the Y-Ag-In compound Y3Ag4In2 (C2/m, no. 12) was studied in r2SCAN, where its g(EF) equals 0.55 per eV per atom.
Within r2SCAN, the Ca-Sc-Cu-Ga compound CaScCu2Ga2 (P-3m1, no. 164) is found to have a g(EF) of 0.38 per eV per atom.
Within r2SCAN, the Ti-Pd-Zn compound TiPd5Zn4 (P4/mmm, no. 123) is found to have a g(EF) of 0.37 per eV per atom.
the Mn-Pd-Cu compound MnPd6Cu2 (C2/m, no. 12) was studied in r2SCAN, where its g(EF) equals 0.59 per eV per atom.
Within r2SCAN, the yttrium ruthenium iridium carbide YRu2IrC (P4/mmm, no. 123) is found to have a g(EF) of 0.33 per eV per atom.
Within r2SCAN, Mg5Ga12Al2 (C2/m) is found to have a g(EF) of 0.29 per eV per atom.
Within r2SCAN, ZrNb2Mo2 (Cmcm) is found to have a g(EF) of 1.07 per eV per atom.
Hf2ZrZn9 (R-3m) was studied in r2SCAN, where its g(EF) equals 0.48 per eV per atom.
the La-Pt-Zn-Al compound La2Pt3ZnAl4 (P-4m2, no. 115) was studied in r2SCAN, where its g(EF) equals 0.70 per eV per atom.
Fe4CoSiB2 (I4/mcm) was studied in r2SCAN, where its g(EF) equals 0.73 per eV per atom.
Within r2SCAN, Cu2InGa3 (P-4m2) is found to have a g(EF) of 0.29 per eV per atom.
Within r2SCAN, Pr2Fe17C3 (R-3m) is found to have a g(EF) of 0.46 per eV per atom.
Within r2SCAN, TaNb6Mo3 (P21/m) is found to have a g(EF) of 0.92 per eV per atom.
Within r2SCAN, Ba2Ga3Si (Fmmm) is found to have a g(EF) of 0.40 per eV per atom.
Within r2SCAN+rVV10, the cesium indium plutonium selenide CsInPuSe3 (P21/m, no. 11) is found to have a g(EF) of 0.41 per eV per atom.
the La-Ce-Be compound LaCeBe26 (F432, no. 209) was studied in r2SCAN, where its g(EF) equals 0.28 per eV per atom.
La6SbSe2S3 (C2/m, no. 12) was studied in r2SCAN+rVV10, where its g(EF) equals 0.46 per eV per atom.
NaPd2PtSi2 (Imm2) was studied in r2SCAN, where its g(EF) equals 0.22 per eV per atom.
Within r2SCAN+rVV10, Y4GaSbTe2 (P2/m, no. 10) is found to have a g(EF) of 0.25 per eV per atom.
Within r2SCAN, the vanadium iron boride VFeB4 (P6/mmm, no. 191) is found to have a g(EF) of 0.15 per eV per atom.
the zirconium copper nitride Zr4CuN2 (Cmcm, no. 63) was studied in r2SCAN, where its g(EF) equals 0.40 per eV per atom.
Within r2SCAN, La3TlC (Pm-3m) is found to have a g(EF) of 0.55 per eV per atom.
the scandium hafnium titanium nitride Sc4Hf3TiN8 (R-3m, no. 166) was studied in r2SCAN, where its g(EF) equals 0.26 per eV per atom.
the Pd-Pt-Au compound Pd5Pt4Au (P4/mmm, no. 123) was studied in r2SCAN, where its g(EF) equals 1.36 per eV per atom.